First-principles data

GaAlS3 in P-1, Se substituting for S (next to 3 Al and 1 Ga), 1 in 18 by HSE06@PBE (remark: doubtful: the cells may differ in a second way, such as a distortion that only some of them made, so their differences needn't come from the stated change) → calculated max. energy gap near E$_F$ 2.560 eV, calculated electronic gap between occupied and empty levels 2.560 eV
FeBi$_2$LaO$_6$ in R3 by HSE06 → calculated max. energy gap near E$_F$ 3.264 eV, calculated electronic gap between occupied and empty levels 3.264 eV, maximum atom-resolved spin moment 4.004 μB
NbTa$_3$N$_4$O$_4$ in Cm by PBEsol → calculated max. energy gap near E$_F$ 2.018 eV, calculated electronic gap between occupied and empty levels 2.018 eV
GeSi2N4 in I-42d, Al substituting for Ge, 1 in 4 by PBEsol → calculated max. energy gap near E$_F$ 2.970 eV, calculated electronic gap between occupied and empty levels 0.000 eV
GaIn$_3$Se$_3$S in P3m1 by HSE06 → calculated max. energy gap near E$_F$ 1.342 eV, calculated electronic gap between occupied and empty levels 1.342 eV
Na$_6$S$_5$O in P31m by PBE → calculated max. energy gap near E$_F$ 1.004 eV, calculated electronic gap between occupied and empty levels 1.004 eV
InSbSeTe$_2$ in R3m by r2SCAN → calculated max. energy gap near E$_F$ 0.257 eV, calculated electronic gap between occupied and empty levels 0.257 eV
ordered ZnS$_{0.5}$Se$_{0.5}$ in R3m, point defect V$_{\mathrm{Zn}}^{0}$ (next to 3 S and 1 Se), 28-atom cell by PBE → calculated max. energy gap near E$_F$ 1.829 eV, calculated electronic gap between occupied and empty levels 0.000 eV